Calculated properties

r²SCAN+rVV10 predicts that BaSnS2 in Pm has a computed minimum direct band gap with spin-orbit coupling of 0.99 eV. In the lab, BaSnS2 (monoclinic, P21/c) shows a band gap of 2.4 eV.